harmonic transition-state theory on r²SCAN+rVV10//rev-vdW-DF2 predicts that the bond scission HCOOH(a) → COOH(a) + H(a) on Mo(110) with an ethylbenzene adlayer of 1.7 molecules/nm² (1.75 nm² cell, PhEt: ethylbenzene) (remark: the same calculation in rev-vdW-DF2 missed its lab check on clean surfaces' barriers; the barrier may be too high, as the path starts above the reactants' lowest state; the search may have missed a lower arrangement of the layer) has a log10(k_f/s⁻¹) at 200 °C of 10.0, a log10(k_f/s⁻¹) at 300 °C of 10.6, a log10(k_f/s⁻¹) at 400 °C of 11.0 and a base-10 logarithm of the per-site reverse rate constant in s⁻¹ at 300 °C and unit coverages of 3.9. transition-state theory on rev-vdW-DF2//r²SCAN+rVV10 gives the reaction [C6H5N]H* + Hf(NMe2)4 → [C6H5N]Hf(NMe2)3* + HNMe2 (Hf(NMe2)4 = tetrakis(dimethylamido)hafnium) at a full inhibitor layer of aniline (bound by aniline + OH* → C6H6N* + H2O; 2.7 per nm²) on amorphous TiO2 with 4.1 OH/nm² (1.46 nm² surface unit cell, gas-phase pressure of 10 Pa) (remark: not checked against measurements; one patch of a glass that a learned potential made; with estimated vibrations) a log10 of the site-normalised net rate (s⁻¹) at 150 °C, parallel reactions not considered of -6.3, a log10 of the site-normalised net rate (s⁻¹) at 250 °C, parallel reactions not considered of -4.5 and a log10 of the site-normalised net rate (s⁻¹) at 350 °C, parallel reactions not considered of -4.9. r²SCAN+rVV10 predicts that the reaction Si-N + HF → Si-F + H-N of one molecule with one Si-N bond in hydrogenated amorphous silicon carbonitride (SiCN:H) with 39% H (modelled as Si36N22C28H54) (at one 1.72 Å bond picked as typical, with the attacked Si bonded to 3 N and 1 C, and the leaving N to 1 H and 2 Si at angles of 118° and 128° to the bond) (remark: this method missed its lab check on reaction energies; the glass is a bond-switching model) has a ΔG of reaction at 25 °C, 1 bar per gas of 0.07 eV, a ΔG of reaction at 400 °C, 1 bar per gas of 0.63 eV and a ΔG of reaction at 900 °C, 1 bar per gas of 1.36 eV. r²SCAN+rVV10 gives wurtzite MgO with 8 Be for Mg in 16 formula units (relaxed to zero stress, lowest-energy configuration sampled) (remark: not checked against measurements; the rock-salt cell is probably only metastable; the rock-salt cell is far from its ideal form; the wurtzite cell's phonons weren't tested) an energy relative to the rock-salt phase of -248.8 meV per formula unit. r²SCAN+rVV10//rev-vdW-DF2 gives a (110) slab of pentamolybdenum trisilicide in I4/mcm, No. 140 (outer planes as cut: Mo2/Si/Mo2/Mo2Si2 at depths of 0.0/0.1/1.0/2.4 Å, axes: 9.7 × 9.7 × 4.9 Å) (remark: not checked against measurements) a surface energy γ (at mid-range chemical potentials) of 3.25 J/m2. harmonic transition-state theory on r²SCAN+rVV10//rev-vdW-DF2 predicts that the reaction SiFN(CH3)2* → SiN(CH3)2* + F* on Si-terminated TaSi2(10-12) (remark: the same calculation in rev-vdW-DF2 missed its lab check on barriers) has a log10(k_f/s⁻¹) at 200 °C of 2.5, a log10(k_f/s⁻¹) at 300 °C of 4.5, a log10(k_f/s⁻¹) at 400 °C of 5.9 and a base-10 logarithm of the per-site reverse rate constant in s⁻¹ at 300 °C and unit coverages of 5.2. r²SCAN + T-matrix and Boltzmann transport gives an oxygen atom occupying a nitrogen lattice site in beta-trisilicon tetranitride (1 × 10²⁰ cm⁻³ defects of charge +1 at the N(2c) site on the C_3 axis, excluding scattering by free carriers) (remark: this method missed its lab check on dopants that give free carriers; the defect's scattering is probably a little low; this method makes the pure crystal's conductivity far too high) an average inverse phonon lifetime due to defects at 2 THz of 0.020 ns⁻¹, an average inverse phonon lifetime due to defects at 3 THz of 0.35 ns⁻¹, an average inverse phonon lifetime due to defects at 4 THz of 0.32 ns⁻¹, an average inverse phonon lifetime due to defects at 6 THz of 3.8 ns⁻¹, an average inverse phonon lifetime due to defects at 8 THz of 14 ns⁻¹ and an average inverse phonon lifetime due to defects at 12 THz of 23 ns⁻¹. r²SCAN on HSE06 geometries gives a nitrogen atom occupying an oxygen lattice site adjacent to hydrogen at an interstitial site in bixbyite diindium trioxide in Ia-3, No. 206 (spin-1/2 center with charge +1 and roughly C1 symmetry) (remark: this charge is never the stable one) an integrated spin density summed over all H sites of 0.00 electrons, an integrated spin density summed over all In sites of -0.01 electrons, an integrated spin density summed over all N sites of 0.82 electrons and an integrated spin density summed over all O sites of 0.19 electrons. ωB97M-V//ωB97X-D3(BJ) predicts that the TaF + O channel of gas-phase TaOF dissociation (remark: not checked against measurements; spin-contaminated) has a bond dissociation energy at 0 K of 7.67 eV. optB88-vdW//rev-vdW-DF2 gives the reaction CH2C* → CH2* + C* on Al-terminated θ-CuAl2(001) (remark: the same calculation in rev-vdW-DF2 missed its lab check) a forward barrier E_a,fwd, referenced to the adsorbed reactant of 1.62 eV. scalar-relativistic r²SCAN predicts that a neutral Co atom interacting with a neutral Ni atom in vacuum (lowest electronic state found, unrestricted calculation) has a ⟨S**2⟩ at r = 0.6 Å of 3.75, a ⟨S**2⟩ at r = 0.7 Å of 3.75, a ⟨S**2⟩ at r = 0.8 Å of 3.75, a ⟨S**2⟩ at r = 0.9 Å of 3.75, a ⟨S**2⟩ at r = 1 Å of 3.76 and a ⟨S**2⟩ at r = 1.1 Å of 3.77. ωB97X-D3(BJ) predicts that gaseous Si(NSi2H6)⁻ (triplet, anion of: (disilylamido)silicon) has a zero point energy (ZPE) of 1.534 eV. optB88-vdW//r²SCAN+rVV10 predicts that tricarbonyl(2,3-dimethylbutadiene)ruthenium adsorbed on a full inhibitor layer of trimethoxy(propyl)silane (bound by Si(nPr)(OMe)3 + H* → SiC5H13O2* + CH4O; 2.8 per nm²) on amorphous SiO2 with 4.1 OH/nm² (simulation cell cross-section 1.45 nm²) (remark: not checked against measurements; one patch of a glass that a learned potential made; the slab has a lower form) has a molecular adsorption energy (negative if bound) of -0.78 eV. transition-state theory on optB88-vdW//r²SCAN+rVV10 gives the reaction Ru(EtCp)(dmpd) → Ru(EtCp)* + dmpd* (Ru(EtCp)(dmpd) = (2,4-dimethylpentadienyl)(ethylcyclopentadienyl)ruthenium) at a full inhibitor layer of acetylacetone (enol) (bound by Hacac → C5H7O2* + ½ H2; 3.4 per nm²), less one molecule per cell, on clean (100) surface of TiN (1.78 nm² surface unit cell, gas-phase pressure of 10 Pa) (remark: not checked against measurements; from a constrained structure, not a true saddle; with estimated vibrations) a log10 of the reactive uptake coefficient at 250 °C of -47.2. ωB97M-V//ωB97X-D3(BJ) gives the gas-phase dissociative ionization e⁻ + WCp(CO)2(NO) → W(CO)2(NO) + Cp⁺ + 2 e⁻ (remark: not checked against measurements) a thermodynamic energy threshold E_thr at 0 K of 14.16 eV. r2SCAN gives a Zn atom (bonded to 4 O; 3.58 Å from the defect) (the higher in shift of 2 such) at interstitial H (charge -1; as H on metal; nearest metals Zn at 1.7 Å, Zn at 1.7 Å, Zn at 2.6 Å, Zn at 2.6 Å and Zn at 2.7 Å) in non-crystalline In-Zn oxide of metal composition In:Zn = 1:3 (remark: not checked against measurements; a learned potential made the glass; usually not the lowest form at this charge; without the cell's charged background, about 0.2 eV higher per unit of positive charge; with the core hole its sign may differ) a Zn 1s binding energy shift in the initial-state approximation, relative to the Zn mean in the pristine film of -0.13 eV and an initial-state zinc 1s core-electron binding energy minus that of the same atom without the defect of -0.02 eV. r2SCAN gives F on O's site next to interstitial H in theta-Al2O3 in C2/m (in its lowest form at each charge) (remark: the pair may not be bound; not checked against measurements) a (0/+2) level relative to the valence band maximum of 2.75 eV, a dε(+2/0)/dP, referenced to the VBM of 5 meV/GPa and a pressure coefficient of E_C − ε(+2/0) of 40 meV/GPa. r²SCAN ΔSCF on r²SCAN+rVV10 geometries predicts that an O atom (in C9H24HfN3O3; bonded to 2 O, and to Hf of the surface) of the adsorbed product of the step O-Hf(NEtMe)3* + O3 → O-Hf(NEtMe)2(NMeCHMe-OOOH)* (earlier: Hf(NEtMe)4 binds at O-H and loses NEtMe as HNEtMe) on HfO2(-111) (monoclinic, hydroxylated, 2.3 terminal OH nm⁻² + 2.3 bridging OH nm⁻²) (surface coverage 0.76 nm⁻²) (remark: not checked against measurements; the product may have lower forms; less sure, as electrons probably drifted into a level that the hole pulls down) has a core-level O 1s binding-energy shift (relative to O bonded to 2 O in gaseous O3) of -6.89 eV and a final-state (screening) part of the O 1s shift (relative to O bonded to 2 O in gaseous O3) of -3.34 eV. LAK on r²SCAN geometries predicts that an In atom (bonded to 5 O; 2.61 Å from the defect) at interstitial H (charge +1; as a hydroxyl; nearest metals Zn at 2.5 Å, In at 2.6 Å, Ga at 2.9 Å, Zn at 2.9 Å and Zn at 3.1 Å) in a-InGaZnO4 (cooling rate 3 K/ps) (remark: such values missed their lab check, which had only other elements; a learned potential made the glass; includes a lasting rearrangement of the glass) has a ¹¹⁵In C_Q of -240 MHz. r²SCAN molecular dynamics predicts that a recoil event initiated on the silicon sublattice of elemental silicon in Fd-3m, No. 227 (struck atom bonded to 4 Si, 144 atoms per cell, 0 K, momentum transfer along [0.78 0.26 1], 25° off the direction to a bonded atom, Si lying 3.7 Å downrange at a lateral offset of 0.9 Å) has a largest single-atom E_kin excluding the struck atom, following a recoil of 6.91 eV of 3.1 eV, a largest single-atom E_kin excluding the struck atom, following a recoil of 8.29 eV of 3.5 eV, a largest single-atom E_kin excluding the struck atom, following a recoil of 9.95 eV of 4.2 eV, a largest single-atom E_kin excluding the struck atom, following a recoil of 11.9 eV of 5.0 eV, a largest single-atom E_kin excluding the struck atom, following a recoil of 14.3 eV of 6.0 eV and a largest single-atom E_kin excluding the struck atom, following a recoil of 17.2 eV of 7.1 eV. rev-vdW-DF2 gives Co(CO)(NO) adsorbed on the (100) face of CoSi terminated by both cobalt and silicon and already bearing 15.4 silicon adatoms per square nanometer (cell cross-section 1.17 nm^2) (remark: the surface itself rearranges; the layer rearranges into a higher form than its reference, and a lower one may exist) a d(N–O) in the adsorbate of 1.45 Å. ωB97M-V/SMD//B3LYP-D4 gives the cleavage of the Si–H bond in SiF3-H by aqueous HF (3 additional explicit water molecules, 1 M etchant, associative mechanism) (remark: this method missed its lab check) an overall free-energy barrier ΔG‡ (25 °C, largest climb from the reactants or any earlier minimum) of 48.3 kJ mol⁻¹, a log10 of the pseudo-first-order Eyring rate constant per bond in s⁻¹ at 25 °C and 1 mol/L etchant of 4.3 and a per-bond log_10(k_TST/L mol⁻¹ s⁻¹) at 25 °C in the dilute limit of 4.5. transition-state theory on rev-vdW-DF2//r²SCAN+rVV10 gives the etch step *CoCl + *Cl → CoCl2(g) (the Co is an adatom, and takes Cl from the terrace) on Co(0001) with a terrace Cl coverage of 7.1 nm⁻² (0.84 nm^2 surface supercell) (remark: not checked against measurements; the products lie above the transition state) a log10 of the rate constant for crossing the barrier (in s⁻¹) at 25 °C of 10.9, a log10 of the rate constant for crossing the barrier (in s⁻¹) at 250 °C of 11.5 and a log10 of the rate constant for crossing the barrier (in s⁻¹) at 600 °C of 11.8. r²SCAN+rVV10 predicts that butanethiol adsorbed on hydroxylated (-111) surface of monoclinic ZrO2, with 4.5 bridging OH groups per nm² (simulation cell cross-section 1.33 nm²) (remark: includes a rearrangement of the surface) has a difference in cell dipole moment, after minus before adsorption (positive if its positive end points outward) of 0.12 e Å, a vibrational zero-point term in the adsorption energy of 0.02 eV and an entropy of adsorption in the harmonic approximation at 250 °C and 1 bar of -185 J/(mol K).